r2SCAN+rVV10 predicts that C9H13N5S2 (P-1) has an electron DOS effective mass of 7.3 mₑ, an effective conduction band density of states (300 K) of 5e+20 per cm³, an E$_{CB2}$ − E$_{CB1}$ of 0.01 eV, an effective mass of holes of 5.6 mₑ, a valence band DOS mass of 5.4 mₑ and an effective density of states in the valence band at room temperature of 3.2e+20 per cm³.
r2SCAN+rVV10 gives CsRb$_{2}$Tl$_{3}$Br$_{6}$ (C2/m, monoclinic) an electron DOS effective mass of 0.47 mₑ, an effective conduction band density of states (300 K) of 8.1e+18 per cm³, an E$_{CB2}$ − E$_{CB1}$ of 0.56 eV, an effective mass of holes of 2.4 mₑ, a valence band DOS mass of 3.7 mₑ and an effective density of states in the valence band at room temperature of 1.8e+20 per cm³.
r²SCAN predicts that Li$_{2}$Ag$_{2}$HgF$_{6}$ (C2/m, monoclinic) has an electron DOS effective mass of 0.53 mₑ, an effective conduction band density of states (300 K) of 9.6e+18 per cm³, an E$_{CB2}$ − E$_{CB1}$ of 4.07 eV, an effective mass of holes of 3.4 mₑ, a valence band DOS mass of 14 mₑ and an effective density of states in the valence band at room temperature of 1.3e+21 per cm³.
r2SCAN+rVV10 gives AlSeCl (C2/m) an electron DOS effective mass of 1.6 mₑ, an effective conduction band density of states (300 K) of 5e+19 per cm³, an E$_{CB2}$ − E$_{CB1}$ of 0.49 eV, an effective mass of holes of 1.2 mₑ, a valence band DOS mass of 2.5 mₑ and an effective density of states in the valence band at room temperature of 1e+20 per cm³.
r2SCAN+rVV10 gives Rb$_{2}$LiSrCl$_{5}$ (Cmc2$_{1}$, orthorhombic) an electron DOS effective mass of 0.48 mₑ, an effective conduction band density of states (300 K) of 8.4e+18 per cm³, an E$_{CB2}$ − E$_{CB1}$ of 0.08 eV, an effective mass of holes of 11 mₑ, a valence band DOS mass of 10 mₑ and an effective density of states in the valence band at room temperature of 8e+20 per cm³.
r2SCAN+U predicts that NaLi2TiCl6 (P1) has an electron DOS effective mass of 7.5 mₑ, an effective conduction band density of states (300 K) of 5.1e+20 per cm³, an energy separation to the next conduction band of the same spin of 0.01 eV, an absolute energy difference between the majority- and minority-spin conduction band edges of 0.65 eV, an effective mass of holes of 7.6 mₑ and a valence band DOS mass of 4.7 mₑ.
r²SCAN predicts that MgIrF$_{6}$ (P312, trigonal) has an electron DOS effective mass of 39 mₑ, an effective conduction band density of states (300 K) of 6.2e+21 per cm³, an energy separation to the next conduction band of the same spin of 2.55 eV, an effective mass of holes of 27 mₑ, a valence band DOS mass of 33 mₑ and an effective density of states in the valence band at room temperature of 4.7e+21 per cm³.
r2SCAN+U gives β-MnO2 (P42/mnm) an electron DOS effective mass of 0.58 mₑ, an effective conduction band density of states (300 K) of 1.1e+19 per cm³, an energy separation to the next conduction band of the same spin of 0.86 eV, an effective mass of holes of 2.1 mₑ, a valence band DOS mass of 2.6 mₑ and an effective density of states in the valence band at room temperature of 1e+20 per cm³.